Formula, Symmetry, Theory, Real relative permittivity (n² − k²) at 633 nm, Absorptive part ε_2 of the complex permittivity for 633 nm light
CaMg4Si2, P42/mnm, r2SCAN, 8.2, 28
Y₄PSe₃, I4/mmm, r2SCAN, -2.4, 1.7
Y₂ScPdGa₃Ge₂, Amm2, r2SCAN, 5.1, 23
La₆AsP₂Te₃, C2/m, r²SCAN+rVV10, 6.7, 1.5
CaYMgGa, F4̄3m, r2SCAN, 1.7, 24
V₅W₁₁, P4/mmm, r2SCAN, -1.2, 25
Cu₂Al₅, C2/c, r2SCAN, -22, 42
CuAu₂Ga₂, Cmc2₁, r2SCAN, -12, 23
SrLa₂Se₃, P3̄m1, r²SCAN+rVV10, 1.1, 2.3
Zr₄C₂Bi, R3̄m, r2SCAN, -3.2, 15
PdPtCu₆, P4/mmm, r2SCAN, -11, 18
NbCrB₄, P6/mmm, r2SCAN, -7.0, 23
YNiRh2, R-3m, r2SCAN, -14, 26
Zr2ZnAs, P21/m, r2SCAN, 4.5, 16
Y2Au4ZnAl3, P-4m2, r2SCAN, -10, 9.7
Y2CrGaC, P4/mmm, r2SCAN, 6.8, 19